{"compound": "H2O2* → OOH* + H* on Mo(110) precovered with 2.9 (CH3)3CN/nm²", "system": "periodic surface cell of 1.75 square nanometres", "method": "r2SCAN+rVV10//rev-vdW-DF2", "remark": "the same calculation in rev-vdW-DF2 missed its lab check on clean surfaces' barriers; only an estimate, as no saddle converged; a reactant or product has no intact minimum", "transition-state level on the energy profile, with the gas-phase reactant as zero [eV]": -1.02}
{"compound": "Ru(CO)4* dissociation into Ru(CO)3* and CO* on Ru(0001) with 7.9 preadsorbed NH per nm²", "system": "periodic surface cell of 1.02 square nanometres", "method": "rev-vdW-DF2", "remark": "this method missed its lab check on clean surfaces' barriers; the layer rearranges into a higher form than its reference, and a lower one may exist", "transition-state level on the energy profile, with the gas-phase reactant as zero [eV]": -3.34}